Simulation summary

Compound; Case; Theory; Remark; Interatomic distance from Ru averaged over its first nearest neighbors (1NN) [Å]; d_min(Ru–NN) [Å]; Longest first-neighbour distance around the ruthenium atom [Å]; Shift of Ru away from its nominal lattice site [Å]; Mean nearest-neighbour distance at the substitution site in the pristine host [Å]; Mean linear eigenstrain of the cell [%]
2H-MoSe₂ (P63/mmc) with a substitutional Ru_Mo density of 6.7×10²⁰ cm⁻³ (4.17% of the Mo sublattice); bulk layered crystal, periodic array of neutral dopants, at the undoped r2SCAN+rVV10 lattice, site symmetry mm2; r2SCAN+rVV10; "not checked against measurements; another form is close in energy, and other methods may prefer it"; 2.492; 2.425; 2.526; 0.29; 2.530; 0.020